Computed values

According to SOGGA, Ta replacing Co in B2 CoAl (1 in 16) (remark: doubtful: it includes the strain energy of another functional's geometry) has a substitution energy of 3.17 eV.

According to PBEsol, Ti3TaW4 (Cmm2) has a lowest optical phonon at the zone centre (negative if imaginary) of 34.19 cm⁻¹.

At the PBEsol level, ordered Hg0.125Zn0.875S0.875Te0.125 (#6) shows a bulk modulus of 70 GPa.

According to r2SCAN+rVV10, the CoSn4(001) surface (#142) (5.8 Å film) (remark: doubtful) has a density of states within about 0.2 eV of the Fermi level of 0.679 states/eV per atom.

According to rVV10, a neutral Nb interstitial in TaNb2MoS8 (Pmm2) (24-atom cell) has a density of states within about 0.4 eV of the Fermi level of 0.260 states/eV per atom.

At the LDA level, Cl replacing Br (site 2 of 2) in Te2Br (#62) (1 in 16) shows a substitution energy of -0.02 eV.

According to PBEsol, a neutral La vacancy defect (next to 3 S and 3 Se) in La3Se2S (#164) (24-atom cell, from the pure elements) has a defect formation energy of 2.52 eV.

At the EAM (force field) level, CoPd2 (Immm) (remark: without LO-TO splitting) shows a top optical phonon of 222 cm-1.